{"compound": "rhombohedral BaCeO3", "space_group": "R-3c", "method": "HSE06", "theoretical minimum direct band gap [eV]": 4.13, "theoretical fundamental gap including spin–orbit effects [eV]": 3.84, "theoretical spin-orbit-corrected direct band-gap energy [eV]": 3.84, "measured": "BaCeO3 (Pnma): optical gap = 3.1 eV (powder, onset of absorption edge, air-annealed, optical transmission)"}
{"compound": "orthorhombic NbIrB3", "space_group": "Cmcm", "method": "r2SCAN", "ΔE_f [eV/atom]": -0.5}